[DFT-HSE06] Au4Cu (I4/mmm): enthalpy of formation = -0.03 eV atom⁻¹
[MS-B86bl] HfTi2Au (P4/mmm): enthalpy of formation = -0.29 eV atom⁻¹
[r2SCAN+SOC] Nb2InC (R3m): enthalpy of formation = -0.55 eV atom⁻¹
[PET-OMAD-S (machine-learned potential)] CaGe2Si2 (P6_3/mmc): enthalpy of formation = -0.18 eV atom⁻¹
[MS0] LaCuOTe (P4/nmm): enthalpy of formation = -2.03 eV atom⁻¹
[revTPSS] TiZrZn2 (Fm-3m): enthalpy of formation = -0.25 eV atom⁻¹
[PET-OMat-S (machine-learned potential)] NaAlNH (P6_3mc): enthalpy of formation = -0.71 eV atom⁻¹
[WC] BaTaNO2 (P4mm): enthalpy of formation = -2.41 eV atom⁻¹
[DFT-PBEsol] NaMnSe2 (I-4m2): enthalpy of formation = -0.53 eV atom⁻¹
[r2SCAN+rVV10] RuNiCuAl3 (Amm2): enthalpy of formation = -0.38 eV atom⁻¹
[DFT (LDA)] BaLi2SiTe3Se (Cm) (remark: doubtful: it includes the strain energy of another functional's geometry): enthalpy of formation = -0.97 eV atom⁻¹
[DFT-r2SCAN] La6BiS12 (R-3): enthalpy of formation = -1.95 eV atom⁻¹